First-principles data

1. NaLiV2Mo2O12 in P1: r2SCAN+rVV10 bulk modulus K 79 GPa